Simulation summary

[DFT-PBEsol] V8CrFe3 in C2/m: DOS near EF (about ±0.4 eV) = 1.001 states/eV per atom, spin polarisation near the Fermi level = 13.38 %, maximum atom-resolved spin moment = 1.160 μ_B
[r2SCAN+rVV10] monoclinic Cu4Zr4Si3Ge in Pm, on the lattice of Zr4Ir4Si3Ge: DOS near EF (about ±0.4 eV) = 0.427 states/eV per atom
[DFT-r2SCAN] Ag4Ga4SeSTe6 in Pm, on the lattice of In4Ga4SeSTe6: DOS near EF (about ±0.4 eV) = 0.288 states/eV per atom
[vdW-DF] rhombohedral Cr3Ti2Hf2N7 in R3m, at 12 GPa: DOS near EF (about ±0.4 eV) = 0.296 states/eV per atom, spin polarisation near the Fermi level = -32.58 %, maximum atom-resolved spin moment = 2.143 μ_B
[TM] SrNiIn in Pnma: DOS near EF (about ±0.4 eV) = 0.669 states/eV per atom
[r2SCAN+rVV10] rhombohedral Ge5Si8C in R3m: DOS near EF (about ±0.4 eV) = 0.052 states/eV per atom
[DFT-r2SCAN] monoclinic Co2Zr8N in C2/m (remark: doubtful: the average over energy may be far from the value at the Fermi level itself, and can even change the other way): DOS near EF (about ±0.4 eV) = 0.889 states/eV per atom
[revTPSS] tetragonal CrWO6 in P4/nmm, at 15 GPa: DOS near EF (about ±0.4 eV) = 0.139 states/eV per atom
[DFT-PBEsol] orthorhombic Sn2Nb in Fddd, at 2 GPa: DOS near EF (about ±0.4 eV) = 0.520 states/eV per atom
[DFT-HSE06] orthorhombic GaCo6Mn5 in Cmmm (remark: doubtful: the cell isn't fully relaxed): DOS near EF (about ±0.4 eV) = 0.472 states/eV per atom, spin polarisation near the Fermi level = -46.39 %, maximum atom-resolved spin moment = 3.905 μ_B
[DFT-r2SCAN] trigonal Ga2Co3Mn in P-3m1, -1.2% uniaxial strain along [1-100]: DOS near EF (about ±0.4 eV) = 0.605 states/eV per atom, maximum atom-resolved spin moment = 3.242 μ_B, strain energy per atom = 1.136 meV/atom, uniaxial stress (tension positive) = -2.853 GPa
[DFT-r2SCAN] tetragonal Sn8TlAlZn6Ba4 in I-42m (remark: doubtful): DOS near EF (about ±0.4 eV) = 0.241 states/eV per atom
[optPBE-vdW] VPtAl in P63/mmc, spins alternating (10-10) planes: DOS near EF (about ±0.4 eV) = 1.054 states/eV per atom, relative energy vs. FM start = -7.77 meV per V atom
[DFT-PBEsol] InYSe2 in Cmme: DOS near EF (about ±0.4 eV) = 0.243 states/eV per atom
[r2SCAN+D3(BJ)] monoclinic C6H10Te6 in C2, at 6 GPa: DOS near EF (about ±0.4 eV) = 0.148 states/eV per atom
[DFT-PBEsol] PbGe14Si in P3m1, at 3 GPa: DOS near EF (about ±0.4 eV) = 0.124 states/eV per atom